Simulation summary

## sodium tetrabromoaluminate (NaAlBr₄) (I4₁/a, tetragonal)
r2SCAN results
mass density: 2.97 g cm⁻³
energy relative to the most stable decomposition products: 33 meV/atom
cohesive energy E_c: 3.13 eV atom⁻¹

## CsCuMgS₂ (I4̄m2, tetragonal)
r2SCAN results
mass density: 3.99 g cm⁻³
energy relative to the most stable decomposition products: 8 meV/atom
cohesive energy E_c: 3.65 eV atom⁻¹